AuPd9Zr2 (#123) was studied in r2SCAN, where its mean Bader atomic volume of zirconium equals 12.3 Å^3, its mean Bader atomic volume of palladium equals 16.4 Å^3 and its mean Bader atomic volume of gold equals 18.1 Å^3. Within r2SCAN, Rh2KAs2 (#139) is found to have a mean Bader atomic volume of potassium of 20.6 Å^3, a mean Bader atomic volume of rhodium of 18.6 Å^3 and a mean Bader atomic volume of arsenic of 24.7 Å^3. Mo2LaRbO8 (#126) was studied in r2SCAN, where its mean Bader atomic volume of rubidium equals 26.6 Å^3, its mean Bader atomic volume of lanthanum equals 18.1 Å^3, its mean Bader atomic volume of molybdenum equals 10.8 Å^3 and its mean Bader atomic volume of oxygen equals 16.3 Å^3. Within r2SCAN+rVV10, TaAuCs2S4 (#70) is found to have a mean Bader atomic volume of cesium of 38.2 Å^3, a mean Bader atomic volume of gold of 25.4 Å^3, a mean Bader atomic volume of tantalum of 13.9 Å^3 and a mean Bader atomic volume of sulfur of 33.5 Å^3. AlTaB4 (#71) was studied in r2SCAN, where its mean Bader atomic volume of tantalum equals 12.0 Å^3, its mean Bader atomic volume of aluminum equals 4.3 Å^3 and its mean Bader atomic volume of boron equals 9.2 Å^3. CaInGaBi (Pmmm) was studied in r2SCAN+rVV10, where its mean Bader atomic volume of calcium equals 14.4 Å^3, its mean Bader atomic volume of indium equals 27.6 Å^3, its mean Bader atomic volume of gallium equals 25.4 Å^3 and its mean Bader atomic volume of bismuth equals 35.2 Å^3. Within r2SCAN, Pd2Ca3Ge2 (#57) is found to have a mean Bader atomic volume of calcium of 14.7 Å^3, a mean Bader atomic volume of palladium of 25.8 Å^3 and a mean Bader atomic volume of germanium of 29.5 Å^3. Within r2SCAN+rVV10, molybdenum tetrafluoride oxide (#14) is found to have a mean Bader atomic volume of molybdenum of 8.7 Å^3, a mean Bader atomic volume of oxygen of 16.9 Å^3 and a mean Bader atomic volume of fluorine of 14.4 Å^3. AlIrFeV (#216) was studied in r2SCAN, where its mean Bader atomic volume of vanadium equals 9.2 Å^3, its mean Bader atomic volume of iron equals 13.2 Å^3, its mean Bader atomic volume of iridium equals 24.4 Å^3 and its mean Bader atomic volume of aluminum equals 5.1 Å^3. Within r2SCAN, RuVNb6 (#139) is found to have a mean Bader atomic volume of niobium of 16.8 Å^3, a mean Bader atomic volume of vanadium of 12.8 Å^3 and a mean Bader atomic volume of ruthenium of 20.9 Å^3. C11H18N2Sn (P-1) was studied in r2SCAN+rVV10, where its mean Bader atomic volume of nitrogen equals 12.8 Å^3, its mean Bader atomic volume of hydrogen equals 6.7 Å^3, its mean Bader atomic volume of tin equals 15.0 Å^3 and its mean Bader atomic volume of carbon equals 10.5 Å^3. AgYBaTe2S (#63) was studied in r2SCAN+rVV10, where its mean Bader atomic volume of silver equals 20.8 Å^3, its mean Bader atomic volume of barium equals 27.2 Å^3, its mean Bader atomic volume of yttrium equals 15.8 Å^3, its mean Bader atomic volume of tellurium equals 41.2 Å^3 and its mean Bader atomic volume of sulfur equals 27.8 Å^3. InSn4 (Immm) was studied in r2SCAN, where its mean Bader atomic volume of indium equals 25.9 Å^3 and its mean Bader atomic volume of tin equals 27.6 Å^3. CsYbS2 (P63/mmc) was studied in r2SCAN+rVV10, where its mean Bader atomic volume of cesium equals 34.5 Å^3, its mean Bader atomic volume of ytterbium equals 14.7 Å^3 and its mean Bader atomic volume of sulfur equals 31.2 Å^3. Within r2SCAN, GaZrSbO6 (P42nm) is found to have a mean Bader atomic volume of gallium of 7.2 Å^3, a mean Bader atomic volume of zirconium of 9.9 Å^3, a mean Bader atomic volume of antimony of 8.9 Å^3 and a mean Bader atomic volume of oxygen of 12.9 Å^3. Within r2SCAN, ZnPdTi (#40) is found to have a mean Bader atomic volume of titanium of 10.8 Å^3, a mean Bader atomic volume of palladium of 19.3 Å^3 and a mean Bader atomic volume of zinc of 14.5 Å^3. Ni5Mg2GeB2 (#127) was studied in r2SCAN, where its mean Bader atomic volume of magnesium equals 5.1 Å^3, its mean Bader atomic volume of nickel equals 13.2 Å^3, its mean Bader atomic volume of germanium equals 15.2 Å^3 and its mean Bader atomic volume of boron equals 8.8 Å^3. Within r2SCAN, Ag2CuSc8 (#12) is found to have a mean Bader atomic volume of scandium of 15.4 Å^3, a mean Bader atomic volume of copper of 37.5 Å^3 and a mean Bader atomic volume of silver of 38.7 Å^3. Ta9Mn2S6 (#189) was studied in r2SCAN, where its mean Bader atomic volume of manganese equals 14.9 Å^3, its mean Bader atomic volume of tantalum equals 15.0 Å^3 and its mean Bader atomic volume of sulfur equals 22.1 Å^3. Within r2SCAN+rVV10, AlTl3Cl6 (#36) is found to have a mean Bader atomic volume of thallium of 33.2 Å^3, a mean Bader atomic volume of aluminum of 4.5 Å^3 and a mean Bader atomic volume of chlorine of 34.8 Å^3. Within r2SCAN, AgYbCaSi3 (#69) is found to have a mean Bader atomic volume of calcium of 13.9 Å^3, a mean Bader atomic volume of ytterbium of 16.7 Å^3, a mean Bader atomic volume of silver of 24.7 Å^3 and a mean Bader atomic volume of silicon of 23.0 Å^3. Within r2SCAN+rVV10, Ir2La4Se (#166) is found to have a mean Bader atomic volume of lanthanum of 27.2 Å^3, a mean Bader atomic volume of iridium of 33.5 Å^3 and a mean Bader atomic volume of selenium of 34.0 Å^3. In5Se5Br (#31) was studied in r2SCAN+rVV10, where its mean Bader atomic volume of indium equals 21.3 Å^3, its mean Bader atomic volume of selenium equals 31.0 Å^3 and its mean Bader atomic volume of bromine equals 32.7 Å^3. Within r2SCAN+rVV10, C14H16O2Pd (#20) is found to have a mean Bader atomic volume of palladium of 16.8 Å^3, a mean Bader atomic volume of hydrogen of 6.3 Å^3, a mean Bader atomic volume of carbon of 8.9 Å^3 and a mean Bader atomic volume of oxygen of 18.4 Å^3.